Task: estimate the r2SCAN result for Al on Ti's site in a stack of amorphous HfO2 between TiN(001) electrodes with 5.2 more O per nm² (0.9 Å from the electrode's outer plane at interface 1, at a site bonded to 5 N + 1 O, 8.6×10¹³ per cm²) (remark: one site in one model; the defect moves or rebonds away from this site; includes another atom's leaving its site).
Answer: Al–O bond length, the shortest bond of the Al atom 1.77 angstrom and Q_Bader(Al) 2.54 e